Computed values

DFT-PBEsol gives a neutral Pb antisite on the Te site (Pb_Te) (site 1 of 2) in Pb3CdSeTe3 [Pmmm] (32-atom supercell) (remark: doubtful: the moment doesn't fit the electron count, so bands are partly filled on this k-mesh) a net μ_spin per cell of 0.745 μ_B and a largest atomic spin magnetic moment of 0.121 μ_B.